Al3GaSiO8 in Cm, No. 8
functional: r²SCAN
average distance from Al to its 4 nearest neighbors: 1.801 Å
average distance from Ga to its 4 nearest neighbors: 1.932 Å